Relaxed structures from a DFT study of In2O3 (Ia-3); bixbyite-type structure, in shear on (011) along [11-1]

They can include metastable forms, forms that only their symmetry keeps from distorting, and reference structures, such as a clean host or a free molecule. Many lattices were held, and may come from another functional.

The crystal (In2O3), relaxed in r2SCAN with its shear strain held at 1.4% and its other strains free:
{"group": "P-1", "cell": {"a": 8.765, "b": 8.797, "c": 8.798, "alpha": 109.46, "beta": 108.86, "gamma": 109.78}, "sites": [["In", "1b", 0, 0, 0.5], ["In", "1c", 0, 0.5, 0], ["In", "1d", 0.5, 0, 0], ["In", "1h", 0.5, 0.5, 0.5], ["In", "2i", 0.0335, 0.7501, 0.7838], ["In", "2i", 0.2165, 0.966, 0.2502], ["In", "2i", 0.2492, 0.7156, 0.4659], ["In", "2i", 0.2501, 0.2163, 0.9661], ["In", "2i", 0.2848, 0.5346, 0.7505], ["In", "2i", 0.4658, 0.2497, 0.7156], ["O", "2i", 0.0082, 0.0447, 0.2719], ["O", "2i", 0.0364, 0.4921, 0.764], ["O", "2i", 0.0445, 0.2731, 0.0072], ["O", "2i", 0.2266, 0.4547, 0.4634], ["O", "2i", 0.2274, 0.2721, 0.7354], ["O", "2i", 0.2347, 0.9626, 0.5077], ["O", "2i", 0.2664, 0.7737, 0.7288], ["O", "2i", 0.2715, 0.008, 0.0442], ["O", "2i", 0.2724, 0.7357, 0.2277], ["O", "2i", 0.4545, 0.4624, 0.2282], ["O", "2i", 0.4636, 0.2275, 0.4554], ["O", "2i", 0.4915, 0.7638, 0.0368]]}

The crystal (In2O3), relaxed in r2SCAN with its shear strain held at 3.5% and its other strains free:
{"group": "P-1", "cell": {"a": 8.719, "b": 8.796, "c": 8.797, "alpha": 109.41, "beta": 107.94, "gamma": 110.28}, "sites": [["In", "1b", 0, 0, 0.5], ["In", "1c", 0, 0.5, 0], ["In", "1d", 0.5, 0, 0], ["In", "1h", 0.5, 0.5, 0.5], ["In", "2i", 0.0329, 0.7503, 0.7836], ["In", "2i", 0.2172, 0.9659, 0.2505], ["In", "2i", 0.2479, 0.7148, 0.4658], ["In", "2i", 0.2501, 0.2167, 0.9662], ["In", "2i", 0.286, 0.5355, 0.7513], ["In", "2i", 0.4655, 0.2492, 0.7151], ["O", "2i", 0.0085, 0.0445, 0.271], ["O", "2i", 0.0358, 0.4923, 0.7633], ["O", "2i", 0.0441, 0.274, 0.0062], ["O", "2i", 0.2249, 0.454, 0.4638], ["O", "2i", 0.2274, 0.2718, 0.7355], ["O", "2i", 0.2335, 0.9618, 0.5075], ["O", "2i", 0.2691, 0.7757, 0.7305], ["O", "2i", 0.27, 0.008, 0.0433], ["O", "2i", 0.2725, 0.7361, 0.228], ["O", "2i", 0.4533, 0.4612, 0.2289], ["O", "2i", 0.4641, 0.2273, 0.4557], ["O", "2i", 0.4906, 0.7625, 0.0367]]}

The crystal (In2O3), relaxed in r2SCAN with its shear strain held at 7% and its other strains free:
{"group": "P-1", "cell": {"a": 8.649, "b": 8.789, "c": 8.793, "alpha": 109.21, "beta": 106.44, "gamma": 111.16}, "sites": [["In", "1b", 0, 0, 0.5], ["In", "1c", 0, 0.5, 0], ["In", "1d", 0.5, 0, 0], ["In", "1h", 0.5, 0.5, 0.5], ["In", "2i", 0.032, 0.7503, 0.7831], ["In", "2i", 0.2184, 0.9661, 0.2512], ["In", "2i", 0.2459, 0.7136, 0.4659], ["In", "2i", 0.2502, 0.2173, 0.9667], ["In", "2i", 0.2881, 0.537, 0.7526], ["In", "2i", 0.465, 0.2484, 0.7143], ["O", "2i", 0.0093, 0.0443, 0.2692], ["O", "2i", 0.0349, 0.4928, 0.7624], ["O", "2i", 0.0438, 0.2758, 0.0048], ["O", "2i", 0.2218, 0.453, 0.4649], ["O", "2i", 0.2271, 0.2711, 0.7352], ["O", "2i", 0.2315, 0.9603, 0.5072], ["O", "2i", 0.2678, 0.0077, 0.0418], ["O", "2i", 0.2731, 0.7374, 0.229], ["O", "2i", 0.2739, 0.7792, 0.7331], ["O", "2i", 0.451, 0.4592, 0.23], ["O", "2i", 0.4649, 0.2272, 0.4562], ["O", "2i", 0.489, 0.7597, 0.0361]]}

The crystal (In2O3), relaxed in r2SCAN with its shear strain held at 10.5% and its other strains free:
{"group": "P-1", "cell": {"a": 8.587, "b": 8.778, "c": 8.787, "alpha": 108.88, "beta": 104.98, "gamma": 112.09}, "sites": [["In", "1b", 0, 0, 0.5], ["In", "1c", 0, 0.5, 0], ["In", "1d", 0.5, 0, 0], ["In", "1h", 0.5, 0.5, 0.5], ["In", "2i", 0.0313, 0.7502, 0.7824], ["In", "2i", 0.2199, 0.9667, 0.2521], ["In", "2i", 0.2438, 0.7123, 0.466], ["In", "2i", 0.2502, 0.2181, 0.9675], ["In", "2i", 0.2902, 0.5385, 0.7539], ["In", "2i", 0.4646, 0.2474, 0.7135], ["O", "2i", 0.0105, 0.0442, 0.2672], ["O", "2i", 0.0342, 0.4933, 0.7617], ["O", "2i", 0.044, 0.2777, 0.0039], ["O", "2i", 0.2183, 0.4521, 0.4662], ["O", "2i", 0.2267, 0.2701, 0.7347], ["O", "2i", 0.2293, 0.9585, 0.5071], ["O", "2i", 0.2659, 0.0073, 0.0404], ["O", "2i", 0.2741, 0.7395, 0.2304], ["O", "2i", 0.2787, 0.7829, 0.7357], ["O", "2i", 0.4485, 0.4572, 0.2312], ["O", "2i", 0.4657, 0.2275, 0.4568], ["O", "2i", 0.4872, 0.7562, 0.0351]]}

The crystal (In2O3), relaxed in r2SCAN with its shear strain held at 14% and its other strains free:
{"group": "P-1", "cell": {"a": 8.534, "b": 8.763, "c": 8.78, "alpha": 108.42, "beta": 103.55, "gamma": 113.05}, "sites": [["In", "1b", 0, 0, 0.5], ["In", "1c", 0, 0.5, 0], ["In", "1d", 0.5, 0, 0], ["In", "1h", 0.5, 0.5, 0.5], ["In", "2i", 0.0306, 0.75, 0.7815], ["In", "2i", 0.2219, 0.9679, 0.2535], ["In", "2i", 0.2414, 0.7109, 0.4664], ["In", "2i", 0.2502, 0.2189, 0.9685], ["In", "2i", 0.2923, 0.5399, 0.7553], ["In", "2i", 0.4643, 0.2465, 0.713], ["O", "2i", 0.0121, 0.0445, 0.2652], ["O", "2i", 0.0336, 0.4937, 0.7612], ["O", "2i", 0.0447, 0.2801, 0.0036], ["O", "2i", 0.2144, 0.4512, 0.4678], ["O", "2i", 0.2262, 0.269, 0.7341], ["O", "2i", 0.227, 0.9566, 0.5073], ["O", "2i", 0.2642, 0.0067, 0.039], ["O", "2i", 0.2756, 0.7425, 0.2324], ["O", "2i", 0.2837, 0.7869, 0.7381], ["O", "2i", 0.446, 0.4552, 0.2324], ["O", "2i", 0.4665, 0.2281, 0.4577], ["O", "2i", 0.4851, 0.752, 0.0339]]}

The crystal (In2O3), relaxed in r2SCAN with its shear strain held at 17.5% and its other strains free:
{"group": "P-1", "cell": {"a": 8.49, "b": 8.743, "c": 8.769, "alpha": 107.8, "beta": 102.18, "gamma": 114.06}, "sites": [["In", "1b", 0, 0, 0.5], ["In", "1c", 0, 0.5, 0], ["In", "1d", 0.5, 0, 0], ["In", "1h", 0.5, 0.5, 0.5], ["In", "2i", 0.03, 0.7495, 0.7802], ["In", "2i", 0.2249, 0.9703, 0.2556], ["In", "2i", 0.2389, 0.7094, 0.4668], ["In", "2i", 0.2504, 0.22, 0.97], ["In", "2i", 0.2942, 0.5412, 0.7566], ["In", "2i", 0.464, 0.2456, 0.713], ["O", "2i", 0.0145, 0.0452, 0.2632], ["O", "2i", 0.0332, 0.4941, 0.7609], ["O", "2i", 0.0467, 0.2833, 0.0045], ["O", "2i", 0.21, 0.4501, 0.4696], ["O", "2i", 0.2242, 0.9544, 0.5076], ["O", "2i", 0.2259, 0.2677, 0.7337], ["O", "2i", 0.2626, 0.0059, 0.0377], ["O", "2i", 0.2781, 0.7467, 0.2352], ["O", "2i", 0.2889, 0.7912, 0.7405], ["O", "2i", 0.4436, 0.4531, 0.2339], ["O", "2i", 0.4676, 0.2292, 0.4589], ["O", "2i", 0.4825, 0.7469, 0.0321]]}

The crystal (In2O3), relaxed in r2SCAN with its shear strain held at 21% and its other strains free:
{"group": "P-1", "cell": {"a": 8.457, "b": 8.713, "c": 8.756, "alpha": 106.97, "beta": 100.89, "gamma": 115.05}, "sites": [["In", "1b", 0, 0, 0.5], ["In", "1c", 0, 0.5, 0], ["In", "1d", 0.5, 0, 0], ["In", "1h", 0.5, 0.5, 0.5], ["In", "2i", 0.0294, 0.7488, 0.7782], ["In", "2i", 0.2305, 0.9757, 0.2597], ["In", "2i", 0.2361, 0.7081, 0.4673], ["In", "2i", 0.251, 0.2216, 0.9726], ["In", "2i", 0.2957, 0.5421, 0.7578], ["In", "2i", 0.464, 0.2451, 0.7137], ["O", "2i", 0.0186, 0.0467, 0.2617], ["O", "2i", 0.0326, 0.4937, 0.7608], ["O", "2i", 0.0513, 0.2887, 0.0085], ["O", "2i", 0.2047, 0.4489, 0.4718], ["O", "2i", 0.2212, 0.9523, 0.5085], ["O", "2i", 0.2257, 0.2661, 0.7338], ["O", "2i", 0.261, 0.0045, 0.0364], ["O", "2i", 0.2822, 0.7534, 0.2394], ["O", "2i", 0.2943, 0.7958, 0.7428], ["O", "2i", 0.4418, 0.4511, 0.2359], ["O", "2i", 0.4695, 0.2312, 0.461], ["O", "2i", 0.4793, 0.7408, 0.0298]]}

The crystal (In2O3), relaxed in r2SCAN with its shear strain held at 28% and its other strains free:
{"group": "P-1", "cell": {"a": 8.469, "b": 8.589, "c": 8.75, "alpha": 104.65, "beta": 98.68, "gamma": 116.1}, "sites": [["In", "1b", 0, 0, 0.5], ["In", "1c", 0, 0.5, 0], ["In", "1d", 0.5, 0, 0], ["In", "1h", 0.5, 0.5, 0.5], ["In", "2i", 0.0292, 0.7483, 0.769], ["In", "2i", 0.2317, 0.7059, 0.4673], ["In", "2i", 0.2528, 0.9973, 0.2748], ["In", "2i", 0.2698, 0.2427, 0.9954], ["In", "2i", 0.2913, 0.5384, 0.7587], ["In", "2i", 0.4593, 0.2368, 0.7158], ["O", "2i", 0.0279, 0.4885, 0.7602], ["O", "2i", 0.0486, 0.0692, 0.2821], ["O", "2i", 0.0683, 0.3035, 0.0288], ["O", "2i", 0.1958, 0.4495, 0.4801], ["O", "2i", 0.2179, 0.9502, 0.5141], ["O", "2i", 0.2276, 0.2611, 0.7473], ["O", "2i", 0.2594, 0.0053, 0.0374], ["O", "2i", 0.2963, 0.7723, 0.251], ["O", "2i", 0.3022, 0.8039, 0.7483], ["O", "2i", 0.4487, 0.4552, 0.2438], ["O", "2i", 0.4661, 0.7252, 0.0212], ["O", "2i", 0.4777, 0.2373, 0.4694]]}

The crystal (In2O3), relaxed in r2SCAN with its shear strain held at 24.5% and its other strains free:
{"group": "P-1", "cell": {"a": 8.439, "b": 8.674, "c": 8.748, "alpha": 105.96, "beta": 99.7, "gamma": 115.85}, "sites": [["In", "1b", 0, 0, 0.5], ["In", "1c", 0, 0.5, 0], ["In", "1d", 0.5, 0, 0], ["In", "1h", 0.5, 0.5, 0.5], ["In", "2i", 0.0286, 0.7477, 0.7748], ["In", "2i", 0.2323, 0.7064, 0.4673], ["In", "2i", 0.2405, 0.9853, 0.2668], ["In", "2i", 0.2527, 0.2238, 0.9768], ["In", "2i", 0.2964, 0.5424, 0.759], ["In", "2i", 0.4644, 0.2445, 0.7155], ["O", "2i", 0.0259, 0.0503, 0.263], ["O", "2i", 0.032, 0.4923, 0.7606], ["O", "2i", 0.0612, 0.2984, 0.0183], ["O", "2i", 0.1991, 0.448, 0.4744], ["O", "2i", 0.219, 0.9511, 0.5105], ["O", "2i", 0.2262, 0.2642, 0.7358], ["O", "2i", 0.2585, 0.0018, 0.0357], ["O", "2i", 0.287, 0.7614, 0.2441], ["O", "2i", 0.2991, 0.8002, 0.7449], ["O", "2i", 0.4421, 0.4495, 0.2387], ["O", "2i", 0.4734, 0.2345, 0.4649], ["O", "2i", 0.4761, 0.7353, 0.027]]}

The crystal (In2O3), relaxed in PBEsol with its shear strain held at 1.4% and its other strains free:
{"group": "P-1", "cell": {"a": 8.764, "b": 8.797, "c": 8.798, "alpha": 109.46, "beta": 108.86, "gamma": 109.78}, "sites": [["In", "1b", 0, 0, 0.5], ["In", "1c", 0, 0.5, 0], ["In", "1d", 0.5, 0, 0], ["In", "1h", 0.5, 0.5, 0.5], ["In", "2i", 0.0336, 0.7501, 0.7839], ["In", "2i", 0.2164, 0.9659, 0.2502], ["In", "2i", 0.2492, 0.7155, 0.4658], ["In", "2i", 0.25, 0.2162, 0.966], ["In", "2i", 0.2848, 0.5346, 0.7505], ["In", "2i", 0.4657, 0.2497, 0.7155], ["O", "2i", 0.008, 0.0444, 0.2718], ["O", "2i", 0.0362, 0.4923, 0.7641], ["O", "2i", 0.0442, 0.2729, 0.007], ["O", "2i", 0.2267, 0.455, 0.4635], ["O", "2i", 0.2275, 0.2719, 0.7354], ["O", "2i", 0.2348, 0.9628, 0.5076], ["O", "2i", 0.2664, 0.7736, 0.7289], ["O", "2i", 0.2713, 0.0079, 0.0439], ["O", "2i", 0.2722, 0.7356, 0.2277], ["O", "2i", 0.4547, 0.4625, 0.2283], ["O", "2i", 0.4636, 0.2277, 0.4556], ["O", "2i", 0.4916, 0.7638, 0.0367]]}

The crystal (In2O3), relaxed in PBEsol with its shear strain held at 3.5% and its other strains free:
{"group": "P-1", "cell": {"a": 8.718, "b": 8.796, "c": 8.797, "alpha": 109.41, "beta": 107.94, "gamma": 110.27}, "sites": [["In", "1b", 0, 0, 0.5], ["In", "1c", 0, 0.5, 0], ["In", "1d", 0.5, 0, 0], ["In", "1h", 0.5, 0.5, 0.5], ["In", "2i", 0.033, 0.7503, 0.7837], ["In", "2i", 0.2171, 0.9659, 0.2505], ["In", "2i", 0.2479, 0.7147, 0.4657], ["In", "2i", 0.2501, 0.2165, 0.9661], ["In", "2i", 0.2861, 0.5356, 0.7513], ["In", "2i", 0.4653, 0.2492, 0.7149], ["O", "2i", 0.0083, 0.0442, 0.2709], ["O", "2i", 0.0357, 0.4925, 0.7634], ["O", "2i", 0.0437, 0.2737, 0.0059], ["O", "2i", 0.225, 0.4543, 0.4639], ["O", "2i", 0.2273, 0.2716, 0.7353], ["O", "2i", 0.2337, 0.962, 0.5073], ["O", "2i", 0.2691, 0.7754, 0.7305], ["O", "2i", 0.2698, 0.0078, 0.043], ["O", "2i", 0.2723, 0.7359, 0.228], ["O", "2i", 0.4535, 0.4613, 0.2289], ["O", "2i", 0.4642, 0.2275, 0.4559], ["O", "2i", 0.4907, 0.7626, 0.0366]]}

The crystal (In2O3), relaxed in PBEsol with its shear strain held at 7% and its other strains free:
{"group": "P-1", "cell": {"a": 8.646, "b": 8.789, "c": 8.792, "alpha": 109.23, "beta": 106.43, "gamma": 111.13}, "sites": [["In", "1b", 0, 0, 0.5], ["In", "1c", 0, 0.5, 0], ["In", "1d", 0.5, 0, 0], ["In", "1h", 0.5, 0.5, 0.5], ["In", "2i", 0.0321, 0.7503, 0.7831], ["In", "2i", 0.2184, 0.9661, 0.2512], ["In", "2i", 0.246, 0.7135, 0.4657], ["In", "2i", 0.2502, 0.2172, 0.9666], ["In", "2i", 0.2881, 0.5371, 0.7526], ["In", "2i", 0.4649, 0.2484, 0.7142], ["O", "2i", 0.0089, 0.044, 0.2692], ["O", "2i", 0.0346, 0.4928, 0.7623], ["O", "2i", 0.0433, 0.2753, 0.0046], ["O", "2i", 0.222, 0.4532, 0.4649], ["O", "2i", 0.2269, 0.2709, 0.7351], ["O", "2i", 0.2319, 0.9605, 0.5071], ["O", "2i", 0.2675, 0.0074, 0.0414], ["O", "2i", 0.2728, 0.7371, 0.2288], ["O", "2i", 0.2738, 0.7788, 0.7331], ["O", "2i", 0.4512, 0.4594, 0.2299], ["O", "2i", 0.465, 0.2273, 0.4563], ["O", "2i", 0.489, 0.7599, 0.036]]}

The crystal (In2O3), relaxed in PBEsol with its shear strain held at 10.5% and its other strains free:
{"group": "P-1", "cell": {"a": 8.583, "b": 8.778, "c": 8.787, "alpha": 108.92, "beta": 104.96, "gamma": 112.02}, "sites": [["In", "1b", 0, 0, 0.5], ["In", "1c", 0, 0.5, 0], ["In", "1d", 0.5, 0, 0], ["In", "1h", 0.5, 0.5, 0.5], ["In", "2i", 0.0313, 0.7502, 0.7823], ["In", "2i", 0.22, 0.9667, 0.2521], ["In", "2i", 0.2438, 0.7121, 0.4659], ["In", "2i", 0.2502, 0.218, 0.9673], ["In", "2i", 0.2902, 0.5385, 0.7539], ["In", "2i", 0.4645, 0.2475, 0.7134], ["O", "2i", 0.01, 0.0439, 0.2673], ["O", "2i", 0.0338, 0.4931, 0.7616], ["O", "2i", 0.0433, 0.277, 0.0036], ["O", "2i", 0.2186, 0.4522, 0.466], ["O", "2i", 0.2263, 0.2699, 0.7346], ["O", "2i", 0.2301, 0.959, 0.5071], ["O", "2i", 0.2656, 0.0071, 0.04], ["O", "2i", 0.2735, 0.739, 0.23], ["O", "2i", 0.2784, 0.7824, 0.7356], ["O", "2i", 0.4488, 0.4576, 0.2309], ["O", "2i", 0.4658, 0.2276, 0.4569], ["O", "2i", 0.4872, 0.7566, 0.0351]]}

The crystal (In2O3), relaxed in PBEsol with its shear strain held at 14% and its other strains free:
{"group": "P-1", "cell": {"a": 8.528, "b": 8.762, "c": 8.777, "alpha": 108.47, "beta": 103.53, "gamma": 112.95}, "sites": [["In", "1b", 0, 0, 0.5], ["In", "1c", 0, 0.5, 0], ["In", "1d", 0.5, 0, 0], ["In", "1h", 0.5, 0.5, 0.5], ["In", "2i", 0.0306, 0.7498, 0.7814], ["In", "2i", 0.2219, 0.9677, 0.2533], ["In", "2i", 0.2416, 0.7107, 0.4661], ["In", "2i", 0.2502, 0.2188, 0.9682], ["In", "2i", 0.2925, 0.5401, 0.7554], ["In", "2i", 0.4641, 0.2465, 0.7127], ["O", "2i", 0.0114, 0.044, 0.2653], ["O", "2i", 0.0332, 0.4935, 0.761], ["O", "2i", 0.0438, 0.2791, 0.0032], ["O", "2i", 0.2149, 0.4513, 0.4676], ["O", "2i", 0.2256, 0.2687, 0.7339], ["O", "2i", 0.228, 0.9573, 0.5073], ["O", "2i", 0.2639, 0.0065, 0.0385], ["O", "2i", 0.2748, 0.7415, 0.2317], ["O", "2i", 0.2833, 0.7863, 0.738], ["O", "2i", 0.4462, 0.4557, 0.232], ["O", "2i", 0.4664, 0.2281, 0.4573], ["O", "2i", 0.4853, 0.7528, 0.0342]]}

The crystal (In2O3), relaxed in PBEsol with its shear strain held at 17.5% and its other strains free:
{"group": "P-1", "cell": {"a": 8.483, "b": 8.741, "c": 8.766, "alpha": 107.88, "beta": 102.14, "gamma": 113.92}, "sites": [["In", "1b", 0, 0, 0.5], ["In", "1c", 0, 0.5, 0], ["In", "1d", 0.5, 0, 0], ["In", "1h", 0.5, 0.5, 0.5], ["In", "2i", 0.0301, 0.7496, 0.7802], ["In", "2i", 0.225, 0.9703, 0.2555], ["In", "2i", 0.239, 0.7091, 0.4664], ["In", "2i", 0.2504, 0.22, 0.9696], ["In", "2i", 0.2945, 0.5415, 0.7567], ["In", "2i", 0.4639, 0.2457, 0.7126], ["O", "2i", 0.0136, 0.0445, 0.2635], ["O", "2i", 0.0329, 0.4939, 0.7607], ["O", "2i", 0.0454, 0.2819, 0.0038], ["O", "2i", 0.2105, 0.4501, 0.4692], ["O", "2i", 0.2253, 0.2675, 0.7334], ["O", "2i", 0.2255, 0.9552, 0.5077], ["O", "2i", 0.2621, 0.0056, 0.0371], ["O", "2i", 0.277, 0.7454, 0.2343], ["O", "2i", 0.2886, 0.7905, 0.7403], ["O", "2i", 0.4438, 0.4536, 0.2333], ["O", "2i", 0.4676, 0.2291, 0.4585], ["O", "2i", 0.4828, 0.7479, 0.0326]]}

The crystal (In2O3), relaxed in PBEsol with its shear strain held at 21% and its other strains free:
{"group": "P-1", "cell": {"a": 8.449, "b": 8.713, "c": 8.755, "alpha": 107.09, "beta": 100.84, "gamma": 114.85}, "sites": [["In", "1b", 0, 0, 0.5], ["In", "1c", 0, 0.5, 0], ["In", "1d", 0.5, 0, 0], ["In", "1h", 0.5, 0.5, 0.5], ["In", "2i", 0.0295, 0.749, 0.7782], ["In", "2i", 0.2304, 0.9754, 0.2594], ["In", "2i", 0.236, 0.7076, 0.4669], ["In", "2i", 0.251, 0.2214, 0.972], ["In", "2i", 0.2961, 0.5425, 0.7578], ["In", "2i", 0.4639, 0.2451, 0.7132], ["O", "2i", 0.0173, 0.0458, 0.2622], ["O", "2i", 0.0324, 0.4936, 0.7605], ["O", "2i", 0.0496, 0.2868, 0.0075], ["O", "2i", 0.2055, 0.449, 0.4712], ["O", "2i", 0.2229, 0.9534, 0.5087], ["O", "2i", 0.2252, 0.2661, 0.7335], ["O", "2i", 0.2603, 0.0041, 0.0359], ["O", "2i", 0.2804, 0.7512, 0.2379], ["O", "2i", 0.2938, 0.795, 0.7425], ["O", "2i", 0.4419, 0.4517, 0.2352], ["O", "2i", 0.4695, 0.231, 0.4605], ["O", "2i", 0.4799, 0.7423, 0.0302]]}

The crystal (In2O3), relaxed in PBEsol with its shear strain held at 24.5% and its other strains free:
{"group": "P-1", "cell": {"a": 8.427, "b": 8.673, "c": 8.747, "alpha": 106.1, "beta": 99.64, "gamma": 115.61}, "sites": [["In", "1b", 0, 0, 0.5], ["In", "1c", 0, 0.5, 0], ["In", "1d", 0.5, 0, 0], ["In", "1h", 0.5, 0.5, 0.5], ["In", "2i", 0.0282, 0.7473, 0.7742], ["In", "2i", 0.232, 0.706, 0.4669], ["In", "2i", 0.2407, 0.9852, 0.2666], ["In", "2i", 0.2521, 0.2231, 0.9758], ["In", "2i", 0.297, 0.5431, 0.7593], ["In", "2i", 0.4643, 0.2447, 0.7151], ["O", "2i", 0.0241, 0.0489, 0.263], ["O", "2i", 0.0315, 0.4916, 0.7601], ["O", "2i", 0.0591, 0.2963, 0.0176], ["O", "2i", 0.2, 0.448, 0.4738], ["O", "2i", 0.2211, 0.9525, 0.511], ["O", "2i", 0.2253, 0.2642, 0.7354], ["O", "2i", 0.258, 0.0017, 0.0354], ["O", "2i", 0.285, 0.759, 0.2425], ["O", "2i", 0.2982, 0.799, 0.7446], ["O", "2i", 0.4421, 0.4506, 0.238], ["O", "2i", 0.4734, 0.2341, 0.4641], ["O", "2i", 0.4768, 0.7371, 0.0276]]}

The crystal (In2O3), relaxed in PBEsol with its shear strain held at 28% and its other strains free:
{"group": "P-1", "cell": {"a": 8.457, "b": 8.578, "c": 8.745, "alpha": 104.77, "beta": 98.63, "gamma": 115.8}, "sites": [["In", "1b", 0, 0, 0.5], ["In", "1c", 0, 0.5, 0], ["In", "1d", 0.5, 0, 0], ["In", "1h", 0.5, 0.5, 0.5], ["In", "2i", 0.0294, 0.7486, 0.7687], ["In", "2i", 0.2309, 0.7048, 0.4667], ["In", "2i", 0.2539, 0.9978, 0.275], ["In", "2i", 0.2703, 0.2431, 0.9958], ["In", "2i", 0.2917, 0.5386, 0.7587], ["In", "2i", 0.4588, 0.2359, 0.7154], ["O", "2i", 0.0275, 0.4881, 0.7593], ["O", "2i", 0.0481, 0.0684, 0.2832], ["O", "2i", 0.0663, 0.3011, 0.0282], ["O", "2i", 0.1969, 0.4489, 0.4794], ["O", "2i", 0.2207, 0.9519, 0.5151], ["O", "2i", 0.2267, 0.2607, 0.7476], ["O", "2i", 0.2586, 0.0048, 0.0372], ["O", "2i", 0.2931, 0.7688, 0.2487], ["O", "2i", 0.3014, 0.8029, 0.7478], ["O", "2i", 0.4491, 0.4568, 0.2432], ["O", "2i", 0.4666, 0.7273, 0.0215], ["O", "2i", 0.4784, 0.237, 0.469]]}

The crystal (In2O3), relaxed in PBEsol with its shear strain held at 27.12% and its other strains free:
{"group": "P-1", "cell": {"a": 8.453, "b": 8.593, "c": 8.742, "alpha": 105.06, "beta": 98.89, "gamma": 115.7}, "sites": [["In", "1b", 0, 0, 0.5], ["In", "1c", 0, 0.5, 0], ["In", "1d", 0.5, 0, 0], ["In", "1h", 0.5, 0.5, 0.5], ["In", "2i", 0.0295, 0.7491, 0.7702], ["In", "2i", 0.231, 0.7048, 0.4665], ["In", "2i", 0.2514, 0.9956, 0.2733], ["In", "2i", 0.2677, 0.2405, 0.9925], ["In", "2i", 0.2924, 0.5392, 0.7584], ["In", "2i", 0.4598, 0.2371, 0.7151], ["O", "2i", 0.0282, 0.4891, 0.7591], ["O", "2i", 0.0433, 0.0641, 0.2796], ["O", "2i", 0.0647, 0.2999, 0.026], ["O", "2i", 0.198, 0.4486, 0.4781], ["O", "2i", 0.2213, 0.9523, 0.5145], ["O", "2i", 0.2268, 0.2617, 0.7453], ["O", "2i", 0.2581, 0.0043, 0.0363], ["O", "2i", 0.2909, 0.7665, 0.2469], ["O", "2i", 0.3008, 0.8021, 0.7471], ["O", "2i", 0.4479, 0.4557, 0.2421], ["O", "2i", 0.4684, 0.7294, 0.0226], ["O", "2i", 0.4776, 0.2364, 0.468]]}

The crystal (In2O3), relaxed in PBEsol with its shear strain held at 26.69% and its other strains free:
{"group": "P-1", "cell": {"a": 8.422, "b": 8.641, "c": 8.746, "alpha": 105.36, "beta": 98.95, "gamma": 116.01}, "sites": [["In", "1b", 0, 0, 0.5], ["In", "1c", 0, 0.5, 0], ["In", "1d", 0.5, 0, 0], ["In", "1h", 0.5, 0.5, 0.5], ["In", "2i", 0.0272, 0.7462, 0.7707], ["In", "2i", 0.2292, 0.705, 0.4666], ["In", "2i", 0.2493, 0.9934, 0.2724], ["In", "2i", 0.2537, 0.2243, 0.9792], ["In", "2i", 0.2971, 0.5431, 0.7601], ["In", "2i", 0.4648, 0.2449, 0.7169], ["O", "2i", 0.0302, 0.0522, 0.2655], ["O", "2i", 0.031, 0.4903, 0.7601], ["O", "2i", 0.068, 0.3045, 0.0265], ["O", "2i", 0.1961, 0.4473, 0.4756], ["O", "2i", 0.22, 0.9522, 0.5124], ["O", "2i", 0.2261, 0.2631, 0.738], ["O", "2i", 0.2562, 0.9994, 0.0357], ["O", "2i", 0.2885, 0.7645, 0.2458], ["O", "2i", 0.3007, 0.8015, 0.7458], ["O", "2i", 0.443, 0.4495, 0.2402], ["O", "2i", 0.4746, 0.734, 0.0255], ["O", "2i", 0.4772, 0.2369, 0.4675]]}

The crystal (In2O3), relaxed in PBEsol with its shear strain held at 26.25% and its other strains free:
{"group": "P-1", "cell": {"a": 8.431, "b": 8.638, "c": 8.743, "alpha": 105.47, "beta": 99.1, "gamma": 115.85}, "sites": [["In", "1b", 0, 0, 0.5], ["In", "1c", 0, 0.5, 0], ["In", "1d", 0.5, 0, 0], ["In", "1h", 0.5, 0.5, 0.5], ["In", "2i", 0.0281, 0.7472, 0.7715], ["In", "2i", 0.2303, 0.7051, 0.4666], ["In", "2i", 0.2474, 0.9918, 0.2712], ["In", "2i", 0.2565, 0.2276, 0.9815], ["In", "2i", 0.2961, 0.5424, 0.7596], ["In", "2i", 0.4637, 0.2432, 0.7161], ["O", "2i", 0.0308, 0.4906, 0.76], ["O", "2i", 0.0316, 0.054, 0.2682], ["O", "2i", 0.0651, 0.3015, 0.0242], ["O", "2i", 0.1975, 0.4478, 0.4758], ["O", "2i", 0.2206, 0.9522, 0.5125], ["O", "2i", 0.2262, 0.2632, 0.739], ["O", "2i", 0.2568, 0.0008, 0.0355], ["O", "2i", 0.2878, 0.7633, 0.245], ["O", "2i", 0.3003, 0.8012, 0.7458], ["O", "2i", 0.4436, 0.4509, 0.2399], ["O", "2i", 0.4738, 0.734, 0.0253], ["O", "2i", 0.4764, 0.236, 0.4668]]}

The crystal (In2O3), relaxed in RPBE with its shear strain held at 1.4% and its other strains free:
{"group": "P-1", "cell": {"a": 8.952, "b": 8.988, "c": 8.988, "alpha": 109.46, "beta": 108.86, "gamma": 109.75}, "sites": [["In", "1b", 0, 0, 0.5], ["In", "1c", 0, 0.5, 0], ["In", "1d", 0.5, 0, 0], ["In", "1h", 0.5, 0.5, 0.5], ["In", "2i", 0.0339, 0.7501, 0.7842], ["In", "2i", 0.2161, 0.9656, 0.2502], ["In", "2i", 0.2492, 0.7152, 0.4655], ["In", "2i", 0.2501, 0.2158, 0.9657], ["In", "2i", 0.2851, 0.5349, 0.7505], ["In", "2i", 0.4653, 0.2497, 0.7152], ["O", "2i", 0.0067, 0.0441, 0.2712], ["O", "2i", 0.0373, 0.4937, 0.7651], ["O", "2i", 0.0439, 0.2724, 0.0058], ["O", "2i", 0.2266, 0.4555, 0.4625], ["O", "2i", 0.228, 0.272, 0.7345], ["O", "2i", 0.2337, 0.9617, 0.5061], ["O", "2i", 0.2671, 0.773, 0.7288], ["O", "2i", 0.2709, 0.0065, 0.0436], ["O", "2i", 0.2724, 0.7348, 0.2283], ["O", "2i", 0.4553, 0.4616, 0.2282], ["O", "2i", 0.4627, 0.2276, 0.4561], ["O", "2i", 0.4932, 0.7648, 0.0377]]}
